Calculated properties

CeNiSi2 (Cmcm) was studied in DFT (PBE), where its formation energy equals -0.83 eV atom⁻¹. monoclinic ordered FeAs0.75P0.25 (Pm) was studied in r2SCAN meta-GGA, where its formation energy equals -0.17 eV atom⁻¹. Nb9C8S2 (P-3m1) was studied in DFT (PBE), where its formation energy equals -0.63 eV atom⁻¹. Within r²SCAN+rVV10, rhombohedral K2Ga3Te4 (R-3m) is found to have a formation energy of -0.69 eV atom⁻¹. Within r²SCAN+U, tetragonal KLi2FeF6 (I4mm) is found to have a formation energy of -2.91 eV atom⁻¹. Within DFT (PBE), Lu2Ag2In (P4/mbm) is found to have a formation energy of -0.34 eV atom⁻¹. Within r²SCAN+rVV10, tetragonal Li2RuF6 (P42/mnm) is found to have a formation energy of -2.59 eV atom⁻¹. In experiments on BaMoO4 (I41/a), the formation enthalpy is -373.8 kcal/mol (298 K). scheelite-type BaMoO4 (I41/a) was studied in HSE06 hybrid DFT, where its formation energy equals -2.58 eV atom⁻¹. In the lab, WB (α, tetragonal Bg α-MoB-type, I41/amd) shows a formation enthalpy of -63 kJ/mol (298 K). Within r2SCAN meta-GGA, cubic WB (Fm-3m) is found to have a formation energy of -0.13 eV atom⁻¹. Within r2SCAN meta-GGA, LiYb2MgSn2 (P-6m2) is found to have a formation energy of -0.61 eV atom⁻¹. RbNa3PbO3 (P21) was studied in r2SCAN meta-GGA, where its formation energy equals -1.34 eV atom⁻¹. Within DFT (PBE), hexagonal WPt3 (P63/mmc) is found to have a formation energy of -0.22 eV atom⁻¹. orthorhombic MnFe2Se4 (P222) was studied in r2SCAN meta-GGA, where its formation energy equals -0.53 eV atom⁻¹. orthorhombic CrRhO2(OH)2 (Pmc21) was studied in r²SCAN+U+rVV10, where its formation energy equals -1.45 eV atom⁻¹. Within r²SCAN+rVV10, tetragonal BaAg2C4 (P4/mmm) is found to have a formation energy of 0.54 eV atom⁻¹. Within r²SCAN+rVV10, Cs2Hg3Te4 (Pnma) is found to have a formation energy of -0.58 eV atom⁻¹.